Crystal	System	Functional	Remark	Result
β-Si3N4(0001) with a NH2 coverage of 6.0 nm⁻² and a NH coverage of 6.0 nm⁻²	etch step (*N)2TiF2 + HF(g) + H2O(g) → (*N)TiF3 + *NH + H2O(g) (HF breaking the Ti-N back bond, with H2O as the proton's relay; once the site has reacted with 1 HF; Ti in place of the reacting Si atom; the site also has a dative bond to *NH2), 1.50 nm² supercell	r2SCAN+rVV10	not checked against measurements	energy change of reaction, separated reactants to products after desorption -0.97 eV; energy of the adsorbed product state with respect to the separated reactants -1.52 eV
decomposition of HCOOH* to CHOH* + O* over Rh(111) in the presence of coadsorbed cyclopentadienyl (Cp) at 1.3 nm⁻²	supercell area of 1.57 nm²	RPBE//rev-vdW-DF2	not checked against measurements	ΔEr (each adsorbed species calculated separately) 0.47 eV
bare TiO2(101) in the anatase structure	reaction SiH2Cl2 → SiH2Cl* + Cl* (dissociative adsorption), cell area 1.16 nm²	rev-vdW-DF2//r2SCAN+rVV10	not checked against measurements; other bonds change too	relative energy of the product (non-interacting reactants taken as zero) -1.18 eV
Si(100)-(2×1), with one H on each dimer atom	etch step (*Si)2SiBr2 → the surface without it + SiBr2(g) (SiBr2 leaving; once the site has reacted with 1 HBr), 1.18 nm² cell	RPBE//r2SCAN+rVV10	r2SCAN+rVV10 missed its lab check on desorption	rxn energy (to sep. products) 1.76 eV